tetragonal Ag₈Sb(100) (No. 139), 8.7 Å thin film / HSE (remark: doubtful: it includes the strain energy of another functional's geometry) / surface energy per unit area: 0.80 J/m^2
tetragonal MnFe₃Ni₂(110) (No. 99), 6.0 Å thin film / r²SCAN (remark: doubtful: this method may have relaxed the cell to another structure than the given one) / surface energy per unit area: 2.08 J/m^2
RuAsTe (P21/c), (001) surface, 8.8 Å film / optB88-vdW (remark: doubtful: it includes the strain energy of another functional's geometry) / surface energy per unit area: 1.21 J/m^2
trigonal Pb₂CdSTe₂(11-20) (No. 164), 8.7 Å thin film / LDA (remark: doubtful: it includes the strain energy of another functional's geometry) / surface energy per unit area: 0.39 J/m^2
tetragonal Ta₈Pd(100) (No. 139), 9.6 Å thin film / LDA (remark: doubtful: it includes the strain energy of another functional's geometry) / surface energy per unit area: 3.71 J/m^2
rhombohedral SrCaNI(11-20) (No. 166), 9.6 Å thin film / HSE / surface energy per unit area: 0.54 J/m^2
ZrRhCuSi2 (I-4m2), (100) surface, 5.6 Å film / r²SCAN+SOC / surface energy per unit area: 2.25 J/m^2
orthorhombic Ba₂Au₂Sn(010) (No. 71), 6.4 Å thin film / r²SCAN+SOC (remark: doubtful: it includes the strain energy of another functional's geometry) / surface energy per unit area: 0.39 J/m^2
Tl2SeI4 (I4/mmm), (101) surface, 5.9 Å film / GGA-PBEsol / surface energy per unit area: 0.06 J/m^2
BaLaNi2As2 (P-3m1), (11-20) surface, 8.2 Å film / HSEsol (remark: doubtful: it includes the strain energy of another functional's geometry) / surface energy per unit area: 1.16 J/m^2
tetragonal TaPdZn₂(110) (No. 123), 10.1 Å thin film / r²SCAN+SOC / surface energy per unit area: 1.89 J/m^2
Ti2WCu4Al (P21/m), (010) surface, 5.0 Å film / r²SCAN / surface energy per unit area: 2.08 J/m^2
IrSbS (Pca21), (100) surface, 9.0 Å film / GGA-PBEsol / surface energy per unit area: 1.34 J/m^2
cubic Rh₂NiAl(110) (No. 225), 10.4 Å thin film / r²SCAN / surface energy per unit area: 2.14 J/m^2
RbK2NbO4 (I-42m), (100) surface, 8.9 Å film / SevenNet-l3i5 (machine-learned potential) / surface energy per unit area: 0.46 J/m^2
tetragonal LaAgO(100) (No. 129), 6.0 Å thin film / HSE (remark: doubtful: it includes the strain energy of another functional's geometry) / surface energy per unit area: 0.76 J/m^2